[r²SCAN] YGaF6 in Fm-3m, (110) surface plane, 2 F termination above YGaF2: γ_surf = 1.31 J/m^2
[r²SCAN] SrPdO3 in C2221, (110) surface plane, Sr termination above O: computed electronic band gap of the surface = 1.01 eV
[r²SCAN] VPd2 in Immm, (001) surface plane, Pd termination above V: direction-averaged surface stress (tensile positive) = 2.6 N/m
[r2SCAN with HSE06 band edges] ilmenite-type zinc tin trioxide in R-3, Li at the Zn position (Li_Zn) (remark: further charges may be stable): number of unpaired spins in charge state 0 = 1, number of unpaired spins in charge state -1 = 0.00
[r²SCAN] InP3 in R-3m: E_form = -0.14 eV per atom
[r²SCAN] ScPtSi in Pnma, (100) surface plane, a half layer of Sc termination above PtSi: Sc surface-atom displacement along the outward normal, referenced to the slab center = -0.33 Å
[HSE06] ZnMoTeO6 in P21212, F at the O position (F_O), site 4c at 0.22 0.67 0.11 (remark: further charges may be stable): (+1/-1) transition level above the valence band = 3.46 eV, (+1/-1) transition level below the conduction band = 0.67 eV
[r2SCAN with HSE06 band edges] KSnPS4 in P21/c, S monovacancy (V_S), site 4e at 0.13 0.08 0.93 (remark: further charges may be stable): (+2/0) transition level above the valence band = 0.61 eV, (+2/0) transition level below the conduction band = 1.95 eV